{"compound": "LiS8", "space_group": "Cm", "system": "at 4.5 GPa", "method": "DFT-r2SCAN", "mean atomic volume [Å³/atom]": 19.1}
{"compound": "BaCaCoMnO5", "space_group": "I4/mmm", "system": "+2% uniaxial strain along [001]", "method": "DFT-r2SCAN", "mean atomic volume [Å³/atom]": 12.5}
{"compound": "Al2Cd2F2GeO8Si", "space_group": "C2", "method": "PET-OMAD-S (machine-learned potential)", "mean atomic volume [Å³/atom]": 11.0}
{"compound": "SiTaV", "space_group": "P4/nmm", "method": "DFT (LDA)", "mean atomic volume [Å³/atom]": 14.0}
{"compound": "ClCoF", "space_group": "P21/m", "system": "spins parallel", "method": "rev-vdW-DF2", "mean atomic volume [Å³/atom]": 15.8}
{"compound": "MgPd2", "space_group": "Pnma", "method": "PET-OMat-S (machine-learned potential)", "mean atomic volume [Å³/atom]": 15.8}
{"compound": "K2CuAuCl6", "space_group": "I4/mmm", "method": "SevenNet-0 (machine-learned potential)", "mean atomic volume [Å³/atom]": 27.0}
{"compound": "GeIn2S4Sn", "space_group": "P2/m", "method": "DFT-PBEsol", "mean atomic volume [Å³/atom]": 21.6}